bulk AgCl (Fm-3m), etch reaction AgCl(s) + HNMe2(g) → Ag(NMe2)(g) + HCl(g) | rev-vdW-DF2//r2SCAN+rVV10 (remark: only r2SCAN+rVV10 has a lab check's verdict) | energy of the overall reaction per atom removed: 3.49 eV
bulk crystalline LaF3 (P-3c1), etch reaction LaF3(s) + 2 NMe3(g) → LaF3(NMe3)2(g) | HSE06-D3(BJ)//r2SCAN+rVV10 (remark: only r2SCAN+rVV10 has a lab check's verdict) | energy of the overall reaction per atom removed: 2.39 eV